Within r²SCAN, Co2SrP2N (space group #139) is found to have a CIELAB lightness L* of 61, a CIELAB a* of 5, a colour coordinate b* of -1 and a C*ab of 5.
Within r2SCAN+rVV10, Bi4SnIn4 (space group #87) is found to have a CIELAB lightness L* of 92, a CIELAB a* of -1, a colour coordinate b* of 2 and a C*ab of 2.
Sc6Ni5Pt (space group Cmmm) was studied in r²SCAN, where its CIELAB lightness L* equals 65, its CIELAB a* equals 7, its colour coordinate b* equals -1 and its C*ab equals 7.
Sn2Ag2Sr (space group #129) was studied in r²SCAN, where its CIELAB lightness L* equals 71, its CIELAB a* equals 18, its colour coordinate b* equals 2 and its C*ab equals 18.